DFT results

Formula; Method; Remark; Hole Schottky barrier [eV]
AuNi on SiO2; r2SCAN with HSE06 band edges; "a learned potential made the glass; doubtful"; 4.58
HfW on SiO2; r2SCAN with HSE06 band edges; "a learned potential made the glass; doubtful"; 5.34